DFT results

## MgZn2O3 [P21/m], Al substituting for Mg, 1 in 4
r2SCAN results
a: 5.242 angstrom
unit cell dimension b: 3.013 angstrom
unit cell dimension c: 7.391 angstrom
⟨d⟩ from the doped site to its 6 NNs: 1.965 angstrom
change in cell volume per atom: 1.324 %

## Ca$_{4}$Rh$_{2}$Zn$_{3}$ [#12]
r2SCAN results
E$_{form}$: -0.41 eV/atom

## C$_{3}$Ta$_{4}$Zr [#194]
LDA results
density of states within about 0.4 eV of the Fermi energy: 0.513 states/eV per atom

## Fr2NaTlCl6 [Fm-3m]
r2SCAN results
calculated E$_{LUMO}$ − E$_{HOMO}$: 2.290 eV

## Ge$_{7}$Nb$_{2}$SiTi$_{2}$ [#5]
r2SCAN results
a: 8.807 angstrom
unit cell dimension b: 8.630 angstrom
unit cell dimension c: 4.981 angstrom

## Fe2RuCo5Ni2 [Cm]
BEEF-vdW results
density of states within about 0.4 eV of the Fermi energy: 1.184 states/eV per atom
spin polarization near the Fermi level: -30.34 %
maximum site-projected spin moment: 2.449 μ_B

## Au$_{6}$HgInMg$_{4}$ [#10]
r2SCAN results
calculated density: 12.12 g/cm3
mean nearest-neighbor separation: 2.801 angstrom
a: 5.766 angstrom
unit cell dimension b: 4.695 angstrom
unit cell dimension c: 8.073 angstrom
β (conventional cell): 90.27 deg

## Pt3Ag7 [Pmm2], (110) surface, 6.9 Å film
r2SCAN results
density of states within about 0.2 eV of the Fermi energy: 0.557 states/eV per atom

## IrAs3 [Im-3], Ru substituting for Ir, 1 in 8
r2SCAN results
substitution energy: 0.90 eV

## ordered Mg$_{3}$Si$_{1.5}$Ge$_{0.5}$ [#38]
PET-OMAD-S (machine-learned potential) results
mean atomic volume: 19.1 Å³/atom

## CaCuMg [#189], (10$\bar{1}$0) face, film 19.5 angstroms in thickness
vdW-DF3-opt1 results
remark: doubtful: it includes the strain energy of another functional's geometry
surface energy σ: 0.88 J m-2

## wurtzite-derived Mg$_{2}$N$_{3}$Sb [#36], (110) face, film 5.1 angstroms in thickness
PET-OMat-S (machine-learned potential) results
surface energy σ: 1.51 J m-2

## Ir$_{2}$Si$_{2}$Sr [#129], (100) face, film 8.3 angstroms in thickness
BLYP results
work function φ: 3.00 eV

## Cu$_{6}$Ni$_{5}$Rh [#10], (001) face, film 12.3 angstroms in thickness
PBEsol results
density of states within about 0.2 eV of the Fermi energy: 1.426 states/eV per atom
spin polarization near the Fermi level: -38.42 %
maximum site-projected spin moment: 0.434 μ_B

## Al$_{3}$In$_{5}$Pt$_{6}$Si [#146]
r2SCAN results
density of states within about 0.4 eV of the Fermi energy: 0.212 states/eV per atom
isotropic shear modulus μ (Hill approximation): 46.34 GPa
Hill Young's modulus E$_{H}$: 124.8 GPa
mixing energy relative to Pt$_{6}$In$_{8}$Si and Pt$_{6}$Al$_{8}$Si in the R$\bar{3}$ structure: 64.76 meV/atom
Poisson's ratio (Voigt–Reuss–Hill average): 0.346
polycrystalline longitudinal elastic wave velocity v$_{l}$: 4.195 km/s

## BiMnSe$_{3}$ [#11], (100) face, film 12.0 angstroms in thickness
PBEsol results
surface energy σ: 0.35 J m-2